Calculated properties

Compound  System  Method  Mass density [g/cm3]  Effective polar-mode frequency perpendicular to the c-axis [cm-1]  c-axis effective polar phonon wavenumber [cm-1]
wurtzite AlN with Zn on 8.33% of the cation sites and Zr on 8.33% of the cation sites  (0001) film at -2% biaxial strain, one quasi-random Al40Zn4Zr4N48 cell  r2SCAN+rVV10  3.887  652  556
wz-AlN:Ca,Si with 16.7% Ca and 16.7% Si as percentages of all cation sites  (0001) film, in-plane biaxial strain 0%, a single quasi-random Al32Ca8Si8N48 configuration  r2SCAN+rVV10  3.237  593  526